Calculated properties

r2SCAN predicts that a complex of substitutional tin and substitutional nitrogen (SnGe–NGe) in Ge (at the measured lattice, charge +1, atom: Ge with 1 N at 2.09 Å and 3 Ge at 2.49 to 2.52 Å, 2.1 Å from the defect) has a Ge Bader charge q (ground state) of 0.37 e and a shift in the QTAIM atomic charge of Ge from its value in the defect-free crystal of 0.37 e.

r²SCAN on r²SCAN+rVV10 geometries gives a surface Ge atom (bonded to 4 O and 2 F; 1.9 Å below the surface's top heavy atom; one of 6 alike) of surface-fluorinated rutile GeO2(110) (5.6 F_t and 5.6 F_br per nm²) a ground-state QTAIM charge of Ge of 2.62 e and a Bader charge of Ge with the core hole (hole charge included) of 2.90 e.